an O vacancy near the interface of monoclinic HfO2(001) on amorphous SiO2, 2.2 Å into the amorphous SiO2 from interface 1, total charge 0, reaction: among the atoms of Si-Si + a free H atom, a step that breaks Si-Si and Si-O and forms Si-H by HISS (remark: one path at one site in one model; a more direct path may be much lower; not checked against measurements) => activation barrier in the forward direction 0.09 eV, E_TS − E_FS 1.35 eV
[Ru(OH)₄(H₂O)₂](aq), octahedral, spin multiplicity 3 by ωB97M-V/SMD//B3LYP-D4 with no outer waters => energy of the highest occupied molecular orbital -9.593 eV, E(LUMO) (may correspond to a diffuse state) -0.676 eV, solvation free energy (continuum model) -168.4 kJ mol⁻¹, electric dipole moment 7.55 D
amorphous WO3 with 4.1 OH per nm² (a model of tungsten's native oxide), trichloro(cyclopentadienyl)hafnium adsorbed, 1.46 nm² cell by transition-state theory on optB88-vdW//r2SCAN+rVV10 (remark: not checked against measurements; one patch of a glass that a learned potential made) => Arrhenius parameter E_a of molecular desorption at 250 °C 1.18 eV, log10 of the molecular desorption rate constant in s⁻¹ at 150 °C 4.1, log10 of the molecular desorption rate constant in s⁻¹ at 250 °C 6.8, log10 of the molecular desorption rate constant in s⁻¹ at 350 °C 8.6, log10 of the molecular desorption rate constant in s⁻¹ at 450 °C 9.9
neutral P atom interacting with a neutral Sn atom in vacuum, head-on approach along the lowest potential curve found, at the stated c.m. energy by scalar-relativistic PBE0 (remark: not checked against measurements) => apsis of the collision at 1 eV 1.791 angstrom, apsis of the collision at 3 eV 1.713 angstrom, apsis of the collision at 10 eV 1.551 angstrom, apsis of the collision at 30 eV 1.326 angstrom, apsis of the collision at 100 eV 1.037 angstrom, apsis of the collision at 300 eV 0.800 angstrom
the aqueous cleavage of the Ge-Ge bond of Ge(OH)3-GeH3 (a cluster model of germanium) by F⁻, 3 further explicit waters, etchant at 1 mol/L, associative path by LC-ωPBE-D3(BJ)/SMD//B3LYP-D4 (remark: this method missed its lab check; the change with temperature is unreliable; ωB97M-V's barriers for Ge and SiGe are far above those from measured etch rates) => log10 k (Eyring, per bond, k in s⁻¹, 80 °C, 1 M etchant) -10.6
gas-phase reaction AlH3 + H2S → AlH2(SH) + H2 by ωB97M(2)//PBE0-D3(BJ) (remark: not checked against measurements; the barrier from the reactants' complex may be much higher) => apparent enthalpy barrier of the single step at 298 K, relative to infinitely separated reactants 7.5 kJ mol⁻¹
the gas-phase reaction GeH3(OEt) → GeH3 + OEt by CCSD(T)//PBE0-D3(BJ) (remark: not checked against measurements) => enthalpy of bond dissociation at 298 K 370.0 kJ mol⁻¹
stack of α-In2Se3 (fourfold side down), α-In2Se3 (fourfold side down) and α-In2Se3 (fourfold side up) (bottom to top) in AbBcA CbBaC AcBbA stacking, stacking sequence read from the bottom up, capital letters denote anions by HSE06 on r2SCAN+rVV10 geometries (remark: not checked against measurements) => theoretical band gap 0.15 eV
gaseous Ta(NtBu)(NEt2)3⁻, doublet, anion of: (tert-butylimido)tris(diethylamido)tantalum (TBTDET) by ωB97X-D3(BJ) (remark: the ion is at best metastable) => shortest Ta–N bond length (central atom to ligand) 1.825 angstrom, longest center-to-ligand Ta–N distance 2.105 angstrom, smallest angle between two Ta–N bonds at the same Ta atom 89 °, max. bond angle N-Ta-N 127 °
bare Si(001)-2×1 surface with one Ge atom buried just below the reaction site, reaction SiH3CH3(g) → SiH2CH3* + H* (dissociative adsorption) at the two atoms of one dimer (bare Si and bare Si), 2.36 nm² slab cell by r2SCAN+rVV10 (remark: this method missed its lab check on barriers) => ΔE‡ (from the adsorbed state) 0.33 eV, apparent activation energy (TS relative to the separated reactants) -0.29 eV, energy barrier of the reverse step 2.07 eV, overall activation energy, largest rise from any state to a later one 0.33 eV
Hdmap adsorbed on Al/Ni-terminated NiAl(110), Hdmap: 1-dimethylamino-2-propanol by optB88-vdW//rev-vdW-DF2 (remark: the same calculation in rev-vdW-DF2 missed its lab check) => energy of adsorption (negative = exothermic) -1.22 eV, formation energy with CH₄(g), H₂O(g), NH₃(g) and H₂(g) as reference species 3.27 eV
C dangling bond (backed by three Si) with added H near the interface of nitrided SiO2 on the polar faces of 4H-SiC, 1.0 Å into the 4H-SiC from interface 2, the C face, (000-1), of 4H-SiC against nitrided SiO2 by r2SCAN meta-GGA (remark: one site in one model; a lower structure may be missing; the same calculation in HSE06 missed its lab check) => detachment energy of hydrogen as a free atom, with the charge state staying at 0 4.28 eV, energy released on capture of an isolated hydrogen atom from vacuum (E_F − E_V = 0 in 4H-SiC) 4.28 eV, binding energy with respect to free atomic hydrogen for a mid-gap Fermi level in 4H-SiC (positive means favourable) 4.28 eV, binding energy relative to an isolated H atom with the Fermi level at the conduction band minimum of 4H-SiC (positive = bound) 3.00 eV
(110) face of bare molybdenum, ordered monolayer of the carboxylic acid C5H10O2 (R-COOH → RCOO* + ½ H2, R = butyl) by rev-vdW-DF2 (remark: this kind of calculation missed its lab check; at one density or more, a carboxylate has bent over, and binds through its carbon too) => energetically most favorable coverage on a per-molecule basis (out of 3.58, 4.09 and 4.77) 3.58 molecules/nm²
3C-SiC [F-43m], Ti on C's site by DD-RSH-CAM (remark: a lower state may be missing; this method missed its lab check on levels) => ZPL energy for hole capture by the +1 charge state 1.82 eV, reorganization energy for hole capture by the q = +1 defect 0.21 eV, avg. phonon energy (h⁺ capture at q = +1) 83 meV, lower bound on the Huang–Rhys factor S for hole capture in charge state +1 2.5, classical activation energy for non-radiative capture of a hole by the defect with charge +1 3.16 eV, free-to-bound emission peak (radiative hole capture, initial q = +1) 1.61 eV
the gas-phase reaction Si(CH2tBu)(OMe)3 → Si(OMe)3 + CH2tBu by ωB97M-V//PBE0-D3(BJ) => enthalpy of bond dissociation at 298 K 403.8 kJ mol⁻¹, Δ_rG (298 K, 1 bar) 341 kJ mol⁻¹, Δ_rG (500 K, 1 bar) 297 kJ mol⁻¹, Δ_rG (700 K, 1 bar) 254 kJ mol⁻¹
an adlayer of atomic Si on W(110), 1.14 nm² cell by optB88-vdW//rev-vdW-DF2 (remark: lies above a mixture of thinner and denser layers in rev-vdW-DF2) => mean formation energy per adsorbate at 7.9 per nm², against SiH₄(g) and H₂(g) -1.00 eV